Simulation summary

gas-phase dissociation HfF2(NMe2)⁻ → HfF2⁻ + NMe2 by ωB97M-V//ωB97X-D3(BJ) (remark: not checked against measurements) => 0 K dissociation energy 3.74 eV
the gas-phase dissociation SeI3⁺ → SeI2 + I⁺ by ωB97M-V//ωB97X-D3(BJ) (remark: not checked against measurements) => 0 K dissociation energy 2.96 eV
the gas-phase dissociation RhCp(CO)(py)⁺ → Rh(CO)(py) + Cp⁺, py: pyridine by ωB97M-V//ωB97X-D3(BJ) (remark: not checked against measurements) => 0 K dissociation energy 5.36 eV
unimolecular decomposition of the free HCN cation to H + CN⁺, parent molecule: hydrogen cyanide by ωB97M-V//ωB97X-D3(BJ) (remark: not checked against measurements) => 0 K dissociation energy 6.11 eV